DFT results

[PBEsol] AlAs2GaIn2Sb2 (space group Cm), +0.8% [001] uniaxial strain: average volume per atom = 28.5 Å3/atom
[mTASK] Al5NbRh4 (space group P4/mmm): N(E) within ~0.2 eV of EF = 0.262 states/eV per atom
[PBEsol+DMFT] MoSeTe (space group P3m1): long-time d-shell moment in the paramagnet (maximum over sites) = 0.115 Bohr magnetons, largest instantaneous d-electron local moment = 1.821 Bohr magnetons, ratio of the quasiparticle effective mass to the band mass = 1.144
[r2SCAN+D3(BJ)] C2H12In2N2 (space group P21/c) (remark: doubtful): hole effective mass mh* harmonically averaged over directions = 2.096 m₀
[LDA] CoNi7 (space group P-6m2): second-order elastic constant C13 = 162.4 GPa, second-order elastic constant C33 = 443.6 GPa, second-order elastic constant C44 = 73.02 GPa, largest atomic spin magnetic moment = 1.693 Bohr magnetons, magnetocrystalline anisotropy energy (positive for an easy axis) = 0.016 meV per atom, magnetocrystalline anisotropy energy density (positive for an easy axis) = 0.248 MJ/m³
[LDA] As6B7N (space group I-4m2) (remark: doubtful: it includes the strain energy of another functional's geometry): formation energy from the elements = -0.01 eV/atom
[HSE06] AlSnV6 (space group Pm-3): average volume per atom = 14.1 Å3/atom
[SG4] La3NiRh2Sn3 (space group P-62m): N(E) within ~0.2 eV of EF = 0.578 states/eV per atom
[MS1] Mo3VO8 (space group Pmm2) (remark: doubtful): N(E) within ~0.4 eV of EF = 0.334 states/eV per atom, spin polarisation of the electronic states near the Fermi level = -9.13 %, largest atomic spin magnetic moment = 1.545 Bohr magnetons
[SevenNet-0 (machine-learned potential)] ordered Rb0.8Na0.2H (space group R-3m): bulk modulus K = 14 GPa
[PET-OMat-S (machine-learned potential)] As2BiIn (space group R3m) (remark: doubtful: it includes the strain energy of another functional's geometry): formation energy from the elements = 0.08 eV/atom
[PBEsol] CuMn2Ni5 (space group I4/mmm): net spin moment = 1.08 μB per atom